Simulation summary

1. alpha-Ga2O3 (space group R-3c), carriers: electrons: PBEsol, with HSE06's band energies μ_e (best axis, full e–ph matrix elements) 430 cm²/(V s), basal-plane electron mobility (tetragonal, trigonal or hexagonal crystal) 430 cm²/(V s), c-axis electron mobility (tetragonal, trigonal or hexagonal) 380 cm²/(V s), electron weighted mobility μ_w (mobility × DOS mass^(3/2)) 55 cm²/(V s), momentum relaxation time τ_m of electrons 63 fs, magnitude of the Seebeck coefficient at an electron concentration of 10¹⁸ cm⁻³ in that model 270 μV K⁻¹
2. HfAs (space group R3m): r²SCAN+rVV10 ρ 10.74 g/cm^3, E_compound − E_competing phases 46 meV/atom, energy of cohesion 6.00 eV per atom, electronic DOS g(E_F) 0.17 per eV per atom
3. MnNi4Be3 (space group P4/mmm), (111) surface: r²SCAN surface energy σ 2.7 J m-2
4. PbAs2Te4 (space group C2/m, no. 12): r²SCAN+rVV10 ρ 6.49 g/cm^3, E_compound − E_competing phases 37 meV/atom, energy of cohesion 2.86 eV per atom
5. Cu2InAlSeS3 (space group P1, no. 1): r²SCAN+rVV10 formation energy per atom -0.8 eV per atom
6. Rb11Ag3O5 (space group R3m), wavelength: 633, thickness: 10: r²SCAN, for the best-conducting or the mean polarisation lowest plasmon energy ħω_p (highest-conductivity or averaged polarization) 1.83 eV
7. Ca2MgZn (space group Fm-3m, no. 225): r²SCAN volume per atom 28 Å³ per atom
8. In5Al4P9 (space group I-4m2): r²SCAN+rVV10 rigidity modulus 40 GPa, Young's modulus of elasticity 103 GPa
9. Si11As4 (space group F-43m, no. 216), wavelength: 850, thickness: 600, diameter: 5, bias: 1.2, gap: G0W0, bands: hse06: G0W0@r²SCAN, with r²SCAN's spin-orbit correction calculated band gap energy E_g of the photodiode material 1.17 eV
10. YWMoO6 (space group P312): HSE calculated energy band gap 1.9 eV
11. Rb2HgZn2GeTe6 (space group P2_1, no. 4): r²SCAN+rVV10 volume per atom 34 Å³ per atom
12. BeSiAsP (space group Pmm2): r²SCAN r2SCAN-calculated ε_inf 9.22